{"compound": "tetragonal SiS₂", "method": "r2SCAN", "ρ_calc [g cm⁻³]": 2.28, "energy relative to competing phases [meV per atom]": 22, "E_coh per atom [eV atom⁻¹]": 4.26, "experiment": "SiS2 (Ibam): cohesive energy = 4.21 eV per atom (heats of formation); SiS2 (orthorhombic, Ibam): density = 2.04 g/cm³"}
{"compound": "Ag2TaXeF11", "space_group": "C2/c", "method": "HSE06+D3", "E_form [eV atom⁻¹]": -1.86}
{"compound": "Mg1 O10 P2 V2", "space_group": "C2/m", "method": "r2SCAN+U", "spin-spiral energy gain over the lowest collinear state [meV per magnetic atom]": 0.0, "departure from collinearity between the closest mutually rotated neighbouring moments in the spiral [deg]": 0.00, "spin-spiral rotation angle per unit length [° per nm]": 0}
{"compound": "Mn3 P4 Ru1 Ti1", "space_group": "P2₁/m", "method": "r2SCAN+rVV10", "E_form [eV atom⁻¹]": -0.72}
{"compound": "Y2PtSe4", "space_group": "P42/mnm", "method": "r2SCAN+rVV10", "ρ_calc [g cm⁻³]": 6.19, "energy relative to competing phases [meV per atom]": 55, "E_coh per atom [eV atom⁻¹]": 5.28}
{"compound": "Al1 N9", "space_group": "I-4", "method": "HSE06", "theoretical lowest direct bandgap [eV]": 4.15}
{"compound": "Ti3Mn3SnGe2", "space_group": "P-62m", "system": "double counting: fixed, bands: r2scan, kelvin: 600", "method": "r2SCAN+DMFT at 600 K with a fixed double counting, paramagnetic", "band gap of the paramagnetic state from DMFT [eV]": 0.0, "long-time local moment from DMFT [μ_B]": 1.95, "equal-time local moment from DMFT [μ_B]": 2.67}
{"compound": "Mg6 N7 Ti8", "space_group": "P-3m1", "method": "r2SCAN", "magnetization M [μB/atom]": 0.00}
{"compound": "Ga1 Sb1 Se1", "space_group": "Pm", "method": "r2SCAN", "magnetization M [μB/atom]": 0.00}
{"compound": "Ba2GaSe3", "space_group": "C2/c", "method": "r2SCAN", "magnetization M [μB/atom]": 0.00}
{"compound": "Gd3 O12 Y5", "space_group": "P1", "method": "HSE06", "theoretical bandgap [eV]": 5.40}
{"compound": "CsBi2VO6", "space_group": "P21/m", "method": "r2SCAN+rVV10", "E_form [eV atom⁻¹]": -1.94}
{"compound": "Ca2CoPd2Si", "space_group": "C2/m", "system": "(001) surface, no spin", "method": "PBEsol", "workfunction [eV]": 2.73}
{"compound": "B3 H1 O5", "space_group": "P2₁", "method": "a learned potential, on a structure that the potential relaxed and DFT didn't", "mean atomic volume of the structure optimised with a machine-learned potential and not with DFT [Å3/atom]": 6.99, "MLIP formation energy (MLIP-relaxed structure, no DFT relaxation) [eV atom⁻¹]": -2.404, "MLIP energy above competing phases (MLIP-relaxed structure, no DFT relaxation) [meV per atom]": 32}
{"compound": "La1 S6 Sb1 Ti1", "space_group": "P2₁/m", "system": "spin polarisation off", "method": "r2SCAN+rVV10", "ρ_calc [g cm⁻³]": 3.98, "E_coh per atom [eV atom⁻¹]": 4.60}
{"compound": "PdZrF8", "space_group": "C2/c", "method": "r2SCAN+rVV10", "ρ_calc [g cm⁻³]": 4.21, "energy relative to competing phases [meV per atom]": 62, "E_coh per atom [eV atom⁻¹]": 4.43}
{"compound": "In1 Sc1 Se4 Zn1", "space_group": "P2₁/c", "method": "r2SCAN+rVV10", "E_form [eV atom⁻¹]": -1.18}
{"compound": "Ir1 P2", "space_group": "P2₁/c", "method": "r2SCAN+rVV10", "energy released on O₂ uptake [eV per molecule]": 5.10, "gravimetric O₂ uptake in the first step [%]": 23.6}
{"compound": "LiPt2Al", "space_group": "I4/mmm", "system": "(112) surface", "method": "r2SCAN", "workfunction [eV]": 4.46}
{"compound": "Cs4 Cu1 Ga1 Te4", "space_group": "I222", "method": "r2SCAN+rVV10", "E_form [eV atom⁻¹]": -0.97}
{"compound": "O6 Rh3 Sc1", "space_group": "P-3m1", "method": "r2SCAN", "volume [Å3/atom]": 12.9}
{"compound": "Ba1 Cr2 S5 Sn1", "space_group": "I4/mmm", "method": "r2SCAN", "volume [Å3/atom]": 26.9}
{"compound": "YCu4In", "space_group": "P63mc", "method": "r2SCAN", "theoretical bandgap [eV]": 0.00}
{"compound": "Hf5 Zn4", "space_group": "I4/mmm", "system": "(107) surface plane", "method": "r2SCAN", "surface energy σ [J/m2]": 2.02}